amorphous InGaZnO4 (cooled at 270 K/ps), H atom (neighbours Ga at 1.58 Å (which has 4 O), Ga at 2.15 Å (4 O), In at 2.24 Å (5 O); nearest O at 2.38 and 2.39 Å) at interstitial H (charge -1; as H on metal; nearest metals Ga at 1.6 Å, Ga at 2.2 Å, In at 2.2 Å, Ga at 2.8 Å and Zn at 3.0 Å) / r²SCAN (remark: such values missed their lab check, which had only other elements; a learned potential made the glass; usually not the lowest form at this charge) / ²H C_Q: 0.069 MHz / quadrupolar asymmetry parameter ηQ: 0.35